First-principles data

Formula  Symmetry  System  Method  Remark  Result
Si3Ge3N8  C2  -  PET-OMat-S (machine-learned potential)  -  K<sub>0</sub> 216 GPa
PdNi  C2/m  (100) surface, 4.3 Å film  PBE  -  surface energy γ 1.52 J m⁻²
alpha-gallium(III) oxide (0001)  R-3c, #167  9.0 Å film  HSE06@PBE  -  E<sub>vac</sub> − E<sub>VBM</sub> 8.23 eV
Pb2SnS2Te  P3m1  (11-20) surface, 8.7 Å film  PBEsol  -  E<sub>vac</sub> − E<sub>VBM</sub> 4.32 eV
BiSbTe<sub>3</sub>  P2/m, #10  -  PBE+D4  -  volume 33.0 Å3/atom
Cu3Pt  Pm-3m  (111) surface, 10.6 Å film  PBE  -  mean density of states in a window of roughly ±0.2 eV centred on E<sub>F</sub> 0.374 states/eV per atom
GST124 (GeSb<sub>2</sub>Te<sub>4</sub>)  R3m, #160  2D form, 1 layer  RPBE  doubtful  E<sub>vac</sub> − E<sub>VBM</sub> 4.89 eV
Ga6PAs5  P3m1  -  PBEsol  -  cell parameter a 3.975 Å; c lattice constant 19.47 Å